{"formula": "wurtzite AlN", "case": "defect pair of a titanium substitutional on aluminum and a zinc substitutional on aluminum, charge 0, atom: Ti with 4 N at 1.87 to 1.94 Å, part of the defect", "xc": "PBEsol ΔSCF on r²SCAN geometries", "remark": "such values missed their lab check, which had only other elements", "Ti 2p core-level shift with respect to Ti_Al in the +1 charge state [eV]": -0.67}
{"formula": "4H-SiC", "case": "defect pair of carbon on the silicon site and a titanium substitutional on silicon, 4H polytype, charge 0, on the Si site with 4 C at 1.88 to 1.89 Å, atom: Ti with 4 C at 1.99 to 2.04 Å, part of the defect", "xc": "PBEsol ΔSCF on r²SCAN geometries", "remark": "such values missed their lab check, which had only other elements", "Ti 2p core-level shift with respect to Ti_Si in the 0 charge state [eV]": -0.04}
{"formula": "rock salt MgO", "case": "defect pair of a boron substitutional on magnesium and a titanium substitutional on magnesium, charge +3, atom: Ti with 6 O at 1.92 to 2.08 Å, part of the defect", "xc": "PBEsol ΔSCF on r²SCAN geometries", "remark": "such values missed their lab check, which had only other elements", "Ti 2p core-level shift with respect to Ti_Mg in the +2 charge state [eV]": 0.12}
{"formula": "monoclinic HfO2", "case": "defect pair of a barium substitutional on hafnium and a titanium substitutional on hafnium, charge -2, atom: Ti with 6 O at 1.76 to 2.16 Å, part of the defect", "xc": "r²SCAN ΔSCF", "remark": "such values missed their lab check, which had only other elements", "Ti 2p core-level shift with respect to Ti_Hf in the 0 charge state [eV]": -0.81, "Ti 2p initial-state CLS vs. Ti_Hf (q = 0) [eV]": -1.07, "Ti 2p XPS shift due to final-state effects (referenced to titanium substituting for hafnium in the 0 charge state) [eV]": 0.26}